B2 LaMg [Pm-3m], +1% biaxial strain in the (110) plane, other dimensions held; PBE (remark: without LO-TO splitting); highest zone-center phonon frequency 192 cm-1
LaRu3As2 [P6/mmm], -0.8% biaxial strain in the (0001) plane; PBEsol (remark: doubtful); energy relative to the unstrained cell 1.759 meV/atom
WReO6 [P4/mmm]; PBEsol (remark: doubtful); shortest distance from O to its first shell of neighbours 1.879 Å
orthorhombic Nb3Mo3Al2 [Pmm2], -0.8% uniaxial strain along [100]; revTPSS; density of states within about 0.2 eV of the Fermi level 0.906 states/eV per atom